Calculated properties

Calculations on a surface Cu atom (bonded to H and 9 Cu, and to Si of the adsorbate; 0.1 Å above the adsorbate-free surface's top heavy atom) beside reacted SiH2Br2 (split into BrH2Si (on Cu) and Br (on Cu)) on bare Cu(111) (coverage 1.14 per nm²) with r2SCAN+rVV10 (remark: other products may be lower) yield a Cu–H bond length of 1.79 angstrom, a shortest Cu-Cu bond distance of 2.47 angstrom, a longest Cu–Cu bond of 2.61 angstrom and a Cu(surface)-Si(adsorbate) bond distance of 2.36 angstrom.